Calculated properties

| compound | symmetry | case | theory | remark | ω_max(Γ) [cm^-1] |
|---|---|---|---|---|---|
| Ir-Pb-Al compound Ir3Pb2Al | P4/mmm | in the unit cell of Ir3Ga2Al | PET-OMAD-S (machine-learned potential) | without LO-TO splitting | 433 |